DFT results

## In2GaAl3P6 in P-4m2, -3% biaxial strain in the (110) plane, other dimensions held
HSE06@PBE results
calculated smallest valence-to-conduction band gap at the same k-point: 2.156 eV

## wolframite-type ScTaO4 in P2/c, -1.5% uniaxial strain along [001]
PBE results
calculated smallest valence-to-conduction band gap at the same k-point: 4.087 eV

## CaCu2O2 in I41/amd
LDA results
calculated smallest valence-to-conduction band gap at the same k-point: 1.270 eV

## HfSiO4 in Cmmm
GW (G0W0@PBEsol) results
calculated smallest valence-to-conduction band gap at the same k-point: 3.854 eV